First-principles data

formula; case; theory; remark; shortest Hf–O bond length [Å]; Hf-O bond length (max) [Å]; distance from surface Hf to the bonded F atom of the adsorbate [Å]
hydroxylated m-HfO₂(1̄11) slab with 2.3 singly coordinated and 2.3 bridge-bonded OH groups per nm² of surface; "surface Hf atom (bonded to 6 O, and to F of the adsorbate; 1.8 Å below the adsorbate-free surface's top heavy atom) beside intact adsorbed SF4, coverage 0.76 per nm²"; r²SCAN+rVV10; "partly dissociated, with a bond stretched by over 18%; at best metastable, as a reacted form is lower"; 2.10; 2.26; 2.09